HSE06 with spin-orbit coupling where it matters, at 300 K run on wurtzite ZnSe finished: m*_DOS,h (HSE06) = 0.72 m0
HSE06 with spin-orbit coupling where it matters, at 300 K run on BaS3 [P-42_1m, tetragonal] finished: m*_DOS,h (HSE06) = 1.62 m0
HSE06 with spin-orbit coupling where it matters, at 300 K run on Ca3AsCl3 [Pm-3m, cubic] finished: m*_DOS,h (HSE06) = 0.81 m0
HSE06 with spin-orbit coupling where it matters, at 300 K run on Cd3Te2S [P3m1, trigonal] finished: m*_DOS,h (HSE06) = 0.46 m0
HSE06 with spin-orbit coupling where it matters, at 300 K run on ZnCd2S3 [Imm2, orthorhombic] finished: m*_DOS,h (HSE06) = 1.03 m0
HSE06 with spin-orbit coupling where it matters, at 300 K run on chalcopyrite BeSiAs2 [I-42d, tetragonal] finished: m*_DOS,h (HSE06) = 0.60 m0
HSE06 with spin-orbit coupling where it matters, at 300 K run on Zn2SiO4 [I-42d, tetragonal] finished: m*_DOS,h (HSE06) = 14.98 m0
HSE06 with spin-orbit coupling where it matters, at 300 K run on CdBaSbF [P4/nmm, tetragonal] finished: m*_DOS,h (HSE06) = 0.88 m0
HSE06 with spin-orbit coupling where it matters, at 300 K run on Ca3Al2As4 [C2/c] finished: m*_DOS,h (HSE06) = 0.37 m0
HSE06 with spin-orbit coupling where it matters, at 300 K run on In2CdGeN4 [Pmn2_1, orthorhombic], carriers: holes finished: m*_DOS,h (HSE06) = 1.66 m0